| Compound | Case | Functional | Remark | up-polarity energy with respect to down polarity [J/m^2] |
|---|---|---|---|---|
| (0001)-oriented wurtzite AlN between shorted (111)-oriented platinum electrodes | 8 cation planes thick, fcc Pt strained to fit the film, abrupt single-domain model, with 1 N added for each outermost cation at its top interface | PBEsol with a finer k-mesh on r²SCAN+rVV10 geometries | not checked against measurements; an electrode reconstructed | -0.60 |